Computed values

According to r2SCAN, Mg$_2$ZrIn$_4$Sn [I4/mmm] has an electrons per atom (filled shells, Zr 4d) of 3.3, a band centre from the Fermi level (filled shells, Zr 4d) of -1.62 eV, an electrons per atom (filled shells, In 5s) of 1.3, a band centre from the Fermi level (filled shells, In 5s) of -5.50 eV, an electrons per atom (filled shells, In 5p) of 2.3 and a band centre from the Fermi level (filled shells, In 5p) of -3.25 eV.

According to r2SCAN, CoPd$_6$Cu [Fm$\bar{3}$m] has an electrons per atom (filled shells, Co 3d) of 7.6, a band centre from the Fermi level (filled shells, Co 3d) of -2.67 eV, an electrons per atom (filled shells, Pd 4d) of 9.3, a band centre from the Fermi level (filled shells, Pd 4d) of -2.76 eV, an electrons per atom (filled shells, Cu 3d) of 9.8 and a band centre from the Fermi level (filled shells, Cu 3d) of -1.99 eV.

According to r²SCAN+U+rVV10, (NH4)2Fe(C2O4)Cl3·2H2O [P21/m] has an electrons per atom (filled shells, C 2p) of 1.9, a band centre from the valence band top (filled shells, C 2p) of -6.29 eV, an electrons per atom (filled shells, O 2p) of 4.8, a band centre from the valence band top (filled shells, O 2p) of -3.48 eV, an electrons per atom (filled shells, Cl 3p) of 5.6 and a band centre from the valence band top (filled shells, Cl 3p) of -1.18 eV.

According to r2SCAN, Ba3YRu2O9 [P63/mmc] has an electrons per atom (filled shells, Ba 5p) of 5.9, a band centre from the valence band top (filled shells, Ba 5p) of -12.12 eV, an electrons per atom (filled shells, Y 4d) of 1.3, a band centre from the valence band top (filled shells, Y 4d) of -3.80 eV, an electrons per atom (filled shells, Ru 4d) of 5.7 and a band centre from the valence band top (filled shells, Ru 4d) of -4.38 eV.

At the r2SCAN level, Sc$_8$GeP$_3$Te$_4$ [R$\bar{3}$m] shows an electrons per atom (filled shells, Sc 3d) of 1.8, a band centre from the Fermi level (filled shells, Sc 3d) of -2.84 eV, an electrons per atom (filled shells, Ge 4s) of 1.4, a band centre from the Fermi level (filled shells, Ge 4s) of -8.72 eV, an electrons per atom (filled shells, Ge 4p) of 3.4 and a band centre from the Fermi level (filled shells, Ge 4p) of -2.18 eV.

At the r2SCAN level, Ni$_7$Si$_2$P$_5$ [Pbcn] shows an electrons per atom (filled shells, Ni 3d) of 8.8, a band centre from the Fermi level (filled shells, Ni 3d) of -2.96 eV, an electrons per atom (filled shells, Si 3p) of 2.8, a band centre from the Fermi level (filled shells, Si 3p) of -4.22 eV, an electrons per atom (filled shells, P 3p) of 3.7 and a band centre from the Fermi level (filled shells, P 3p) of -5.05 eV.

At the r²SCAN+rVV10 level, K$_2$Zn$_2$CrSe$_4$ [C2/m] shows an electrons per atom (filled shells, Se 4p) of 5.1 and a band centre from the valence band top (filled shells, Se 4p) of -2.69 eV.

According to r2SCAN, Zr$_3$NiIrCuAl$_3$ [P$\bar{6}$] has an electrons per atom (filled shells, Cu 3d) of 9.6, a band centre from the Fermi level (filled shells, Cu 3d) of -3.54 eV, an electrons per atom (filled shells, Al 3p) of 2.4 and a band centre from the Fermi level (filled shells, Al 3p) of -3.02 eV.

According to r2SCAN, cubic KSbF$_6$ has an electrons per atom (filled shells, K 3p) of 6.0, a band centre from the valence band top (filled shells, K 3p) of -8.40 eV, an electrons per atom (filled shells, Sb 5s) of 0.6, a band centre from the valence band top (filled shells, Sb 5s) of -6.34 eV, an electrons per atom (filled shells, Sb 5p) of 0.8 and a band centre from the valence band top (filled shells, Sb 5p) of -3.28 eV.

According to r2SCAN, Pd$_2$CuZn$_8$ [P$\bar{1}$] has an electrons per atom (filled shells, Pd 4d) of 9.6, a band centre from the Fermi level (filled shells, Pd 4d) of -3.54 eV, an electrons per atom (filled shells, Cu 3d) of 9.8, a band centre from the Fermi level (filled shells, Cu 3d) of -3.26 eV, an electrons per atom (filled shells, Zn 3d) of 10 and a band centre from the Fermi level (filled shells, Zn 3d) of -7.81 eV.

At the r²SCAN+rVV10 level, C$_{24}$H$_{18}$Cu$_2$I$_2$N$_4$O$_3$ [C2] shows an electrons per atom (filled shells, C 2p) of 2.6, a band centre from the valence band top (filled shells, C 2p) of -5.84 eV, an electrons per atom (filled shells, O 2p) of 4.5, a band centre from the valence band top (filled shells, O 2p) of -4.41 eV, an electrons per atom (filled shells, I 5p) of 5.5 and a band centre from the valence band top (filled shells, I 5p) of -3.06 eV.

According to r²SCAN+U, Pb$_2$NiTeO$_6$ [Fm$\bar{3}$m] has an electrons per atom (filled shells, Pb 6s) of 1.9, a band centre from the valence band top (filled shells, Pb 6s) of -5.36 eV, an electrons per atom (filled shells, Pb 6p) of 0.9, a band centre from the valence band top (filled shells, Pb 6p) of -2.94 eV, an electrons per atom (filled shells, Ni 3d) of 8.2 and a band centre from the valence band top (filled shells, Ni 3d) of -2.65 eV.

At the r²SCAN+U level, ZnMnCr$_2$F$_8$ [C2/m] shows an electrons per atom (filled shells, Zn 3d) of 10, a band centre from the valence band top (filled shells, Zn 3d) of -6.49 eV, an electrons per atom (filled shells, Mn 3d) of 5.1, a band centre from the valence band top (filled shells, Mn 3d) of -3.65 eV, an electrons per atom (filled shells, Cr 3d) of 4.3 and a band centre from the valence band top (filled shells, Cr 3d) of -1.59 eV.

According to r2SCAN, K$_2$NbO$_2$F$_3$ [Pnma] has an electrons per atom (filled shells, K 3p) of 6.0, a band centre from the valence band top (filled shells, K 3p) of -10.70 eV, an electrons per atom (filled shells, Nb 4d) of 2.5, a band centre from the valence band top (filled shells, Nb 4d) of -3.10 eV, an electrons per atom (filled shells, O 2p) of 4.8 and a band centre from the valence band top (filled shells, O 2p) of -1.40 eV.

According to r2SCAN, Ba$_3$PdIn$_3$ [C2/m] has an electrons per atom (filled shells, Ba 5p) of 6.0, a band centre from the Fermi level (filled shells, Ba 5p) of -14.12 eV, an electrons per atom (filled shells, Pd 4d) of 9.5, a band centre from the Fermi level (filled shells, Pd 4d) of -2.86 eV, an electrons per atom (filled shells, In 5s) of 1.5 and a band centre from the Fermi level (filled shells, In 5s) of -5.14 eV.

At the r2SCAN level, Sc$_6$Ge$_2$PTe$_3$ [C2/m] shows an electrons per atom (filled shells, P 3p) of 4.2, a band centre from the Fermi level (filled shells, P 3p) of -3.31 eV, an electrons per atom (filled shells, Te 5s) of 1.7, a band centre from the Fermi level (filled shells, Te 5s) of -12.20 eV, an electrons per atom (filled shells, Te 5p) of 4.7 and a band centre from the Fermi level (filled shells, Te 5p) of -3.81 eV.